α-cristobalite SiO2(101) surface with 4.9 single silanol groups per nm², band of the antisymmetric C-H stretch of CH3 bonded to Si (6 modes per cell) at the reacting site before the step O-SiMe3* + GaMe3 → O-GaMe2* + SiMe4 (earlier: SiMe3(NMe2) binds at O-H and loses NMe2 as HNMe2), 1.6 nm² cell | PBEsol (remark: not checked against measurements) | infrared intensity (per cell, field normal to the surface): 7.7 km/mol